Computed values

* ZrPt3Al2 (space group P63/mmc): r2SCAN meta-GGA electronic density of states at the Fermi level N(E_F) 0.35 per eV per atom
* Ni₂Lu₇Te₂ (space group Imm2): r2SCAN meta-GGA electronic density of states at the Fermi level N(E_F) 0.69 per eV per atom
* GaCr₃CN (space group P-3m1): r2SCAN meta-GGA electronic density of states at the Fermi level N(E_F) 0.44 per eV per atom
* Ga₄Ir₃MgSr₂ (space group P-4m2): r2SCAN meta-GGA electronic density of states at the Fermi level N(E_F) 0.52 per eV per atom